{"compound": "cubic BaAg4Cu3F12", "space_group": "Im-3", "method": "r2SCAN", "electron effective mass m* [m₀]": 8.40}
{"compound": "monoclinic LiV6O13", "space_group": "C2/m", "method": "r²SCAN+U", "ħω_p [eV]": 0.73, "Fermi velocity v_F (rms) [×10⁵ m/s]": 1.56, "bulk resistivity × electron mean free path [×10⁻¹⁶ Ω m²]": 172, "smallest principal plasma frequency [eV]": 0.07, "maximum plasma frequency [eV]": 1.24, "resistivity–mean free path product along the best axis [×10⁻¹⁶ Ω m²]": 61.4}
{"compound": "tetragonal LaHfIr", "space_group": "P4/nmm", "method": "r2SCAN", "modulus of rigidity [GPa]": 18.7, "E [GPa]": 52.8, "Poisson's ratio ν": 0.41, "theoretical density [g cm⁻³]": 11.5, "bulk modulus of elasticity [GPa]": 102, "A^U": 3.5}
{"compound": "triclinic TiNb2Mo6", "space_group": "P-1", "method": "r2SCAN", "unscreened plasma energy of the conduction electrons [eV]": 6.54, "smallest eigenvalue of the unscreened plasma frequency tensor [eV]": 5.55, "lowest volume plasmon energy E_p [eV]": 10.99, "localized surface plasmon resonance quality factor −ε_1/ε_2 at 633 nm": 0.18, "solar absorptance α_s (opaque) [%]": 32, "visible transmittance T_vis at a film thickness of 10 nm [%]": 15}